Q: What does RPBE on r²SCAN geometries give for La substituting for Ti (La_Ti) in pentatitanium trisilicide in P6_3/mcm (the lowest of the inequivalent sites, rich limits set by the pure elements or spontaneous vacancies, ignoring other compounds) (remark: not checked against measurements)?
A: The solution energy of La under Ti-rich conditions, relative to bulk La is 2.21 eV and the solution energy of La under Si-rich conditions, relative to bulk La is 1.01 eV.

Q: What does PBEsol on r²SCAN geometries give for Pd substituting for Si (Pd_Si) in trinickel silicide in Pm-3m (rich limits set by the pure elements or spontaneous vacancies, ignoring other compounds) (remark: not checked against measurements)?
A: The solution energy of Pd under Ni-rich conditions, relative to bulk Pd is 1.10 eV and the solution energy of Pd under Si-rich conditions, relative to bulk Pd is 3.21 eV.